Calculations on the reaction C2H5S* + H2 → C2H6S + H* at a full inhibitor layer of diethyl sulfide (bound by Et2S → C2H5S* + C2H5*; 2.7 per nm²) on clean W(110) (cell footprint 1.48 nm²) with RPBE//r2SCAN+rVV10 (remark: r2SCAN+rVV10 missed its lab check on layers' densities and losses; the reference surface relaxed to a lower form) yield a reaction energy (from the separated reactants to the separated products) of 0.76 eV.

With r2SCAN+rVV10, we obtain for the reaction O-H* + MoF6 → O-MoF5* + HF (with that O pulled off the surface) on surface-hydroxylated (-111)-oriented monoclinic HfO2 carrying 2.3 terminally bound and 2.3 bridged OH per nm² (cell footprint 1.31 nm²) (remark: this method missed its lab check on barriers; a lower path may exist) a transition-state energy (relative to the separated reactants) of -1.99 eV.

Calculations on MoCl5 adsorbed on a full inhibitor layer of octylphosphonic acid (bound by OctPO3H2 → PC8H18O3* + ½ H2; 5.0 per nm²) on bare TiN(100) (1.78 nm² cell) with optB88-vdW//r2SCAN+rVV10 (remark: not checked against measurements; the adsorbed precursor is ionized, so this holds only at about one per cell) yield a molecular adsorption energy (negative if bound) of -1.12 eV.

Calculations on triisobutylaluminium adsorbed on a full inhibitor layer of (dimethylamino)trimethylsilane (bound by SiMe3(NMe2) + H* → SiC3H9* + C2H7N; 0.7 per nm²) on methylated amorphous SiO2 (a model of SiOCH), with 2.8 Si-CH3 and 1.4 OH per nm² (1.45 nm² cell) with optB88-vdW//r2SCAN+rVV10 (remark: not checked against measurements; one patch of a glass that a learned potential made; the slab may have a lower form) yield a molecular adsorption energy (negative if bound) of -1.21 eV.

With rev-vdW-DF2//r2SCAN+rVV10, we obtain for the reaction [C5H7O2]* + HfCp(OMe)3 → OMe* + [C5H7O2]Hf(C5H5)(OMe)2* (HfCp(OMe)3 = (cyclopentadienyl)trimethoxohafnium) at a full inhibitor layer of acetylacetone (enol) (bound by Hacac → C5H7O2* + ½ H2; 2.7 per nm²) on clean Cu(111) (cell footprint 1.48 nm²) (remark: not checked against measurements; a product has no bond to the surface, and might desorb) a reaction energy (from the separated reactants to the adsorbed products) of -0.82 eV.

With rev-vdW-DF2//r2SCAN+rVV10, we obtain for tetrakis(dimethylamido)hafnium adsorbed on a full inhibitor layer of diethyl disulfide (bound by Et2S2 → 2 C2H5S*; 2.5 per nm²), less one molecule per cell, on clean Ru(0001) (cell footprint 1.57 nm²) (remark: not checked against measurements) a molecular adsorption energy (negative if bound) of -0.86 eV.

With transition-state theory on HSE06-D3(BJ)//r2SCAN+rVV10, we obtain for the reaction O-H* + Ru(EtCp)(dmpd) → O-Ru(EtCp)* + Hdmpd (Ru(EtCp)(dmpd) = (2,4-dimethylpentadienyl)(ethylcyclopentadienyl)ruthenium) on a-MoO3 with 4.1 OH/nm² (Mo native oxide model) (surface cell area 1.46 nm², p = 10 Pa) (remark: r2SCAN+rVV10 missed its lab check on sticking probabilities; an upper limit; from a constrained structure, not a true saddle; one patch of a glass that a learned potential made; with estimated vibrations) a log10 of the reaction probability per collision (250 °C) of -6.0.

With ωB97M-V//r2SCAN+rVV10, we obtain for the reaction Ru(tmm)(CO)3 → Ru(tmm)(CO)2* + CO (Ru(tmm)(CO)3 = tricarbonyl(trimethylenemethane)ruthenium) at a full inhibitor layer of aniline (bound by aniline → C6H6N* + H*; 2.7 per nm²) on bare amorphous Al2O3 (1.11 nm² cell) (remark: not checked against measurements; an unconfirmed saddle; one patch of a glass that a learned potential made) a transition-state energy (relative to the separated reactants) of 1.39 eV, an activation barrier (from the adsorbed state) of 2.50 eV and a shift of the transition-state energy by the inhibitor (inhibited less uninhibited surface, each at its best site) of 1.55 eV.

Calculations on H2 adsorbed on hydroxylated monoclinic ZrO2(-111), with 4.5 bridging OH per nm², carrying the product of O-H* + Ru(dmpd)2 → O-Ru(dmpd)* + Hdmpd (1.33 nm² cell, gas at 10 Pa) with transition-state theory on HSE06-D3(BJ)//r2SCAN+rVV10 (remark: not checked against measurements; includes a rearrangement of the surface; the precursor's own reaction is doubtful) yield a log10 of the equilibrium fractional coverage by the intact molecule, ignoring reactions (250 °C) of -6.5.

Calculations on the reaction Ge-H* + MoOCl4 → Ge-MoOCl3* + HCl on H-terminated Ge(100)-(2×1), one H per surface dimer atom (cell footprint 1.28 nm²) with optB88-vdW//r2SCAN+rVV10 (remark: r2SCAN+rVV10 missed its lab check on barriers; the path was followed in a higher electronic state) yield a transition-state energy (relative to the separated reactants) of -0.09 eV.

With transition-state theory on rev-vdW-DF2//r2SCAN+rVV10, we obtain for the reaction N-H* + Ir(acac)3 → N-Ir(acac)2* + Hacac (Ir(acac)3 = tris(acetylacetonato)iridium) on amorphous Si3N4 with 4.3×10¹⁴ cm⁻² NH2 and 4.3×10¹⁴ cm⁻² NH (surface cell area 2.33 nm², p = 10 Pa) (remark: not checked against measurements; its edge-sharing tetrahedra may be unusually reactive; one patch of a glass that a learned potential made; the slab has a lower form) a Arrhenius activation energy of desorption of the gaseous product (250 °C) of 1.05 eV and a log10 of the rate constant of desorption of the gaseous product in s⁻¹ (250 °C) of 9.9.

Calculations on the reaction N-H* + MoO2Cl2 → N-MoOCl2(OH)* on (NH2 + H)/Si(100)-(2×1) (1 NH2 and 1 H per dimer, all NH2 on the same side of the row) (surface cell area 1.18 nm², p = 10 Pa) with transition-state theory on rev-vdW-DF2//r2SCAN+rVV10 (remark: this method missed its lab check on sticking probabilities; a spin crossing wasn't calculated; other bonds change too; the product can fall back, so it assumes a further step that takes 1 s; the saddle may be that of another motion) yield a log10 of the net rate per site in s⁻¹, ignoring competing reactions (150 °C) of -7.1, a log10 of the net rate per site in s⁻¹, ignoring competing reactions (250 °C) of -5.7, a log10 of the net rate per site in s⁻¹, ignoring competing reactions (350 °C) of -5.0 and a log10 of the net rate per site in s⁻¹, ignoring competing reactions (450 °C) of -5.9.